{"compound": "MgZn2BeO4", "space_group": "I-42m", "system": "at 300 K", "method": "r2SCAN meta-GGA", "percentage ratio of third-order to harmonic forces under classical thermal sampling": 19, "percentage contribution of four-phonon processes to the scattering of heat-carrying phonons": 5, "Wigner coherence term as a percentage of total κ_L": 1}
{"compound": "Ba4Cu2O7", "space_group": "P21/c", "system": "at 600 K", "method": "r2SCAN meta-GGA", "percentage ratio of third-order to harmonic forces under classical thermal sampling": 26, "percentage contribution of four-phonon processes to the scattering of heat-carrying phonons": 10, "Wigner coherence term as a percentage of total κ_L": 18}
{"compound": "SrP3", "space_group": "C2/m, monoclinic", "system": "at T = 600 K", "method": "r2SCAN meta-GGA", "percentage ratio of third-order to harmonic forces under classical thermal sampling": 26, "percentage contribution of four-phonon processes to the scattering of heat-carrying phonons": 16, "Wigner coherence term as a percentage of total κ_L": 15}
{"compound": "IrRu3O8", "space_group": "Immm, orthorhombic", "system": "at T = 300 K", "method": "r2SCAN meta-GGA", "percentage ratio of third-order to harmonic forces under classical thermal sampling": 12, "percentage contribution of four-phonon processes to the scattering of heat-carrying phonons": 3, "Wigner coherence term as a percentage of total κ_L": 0.00}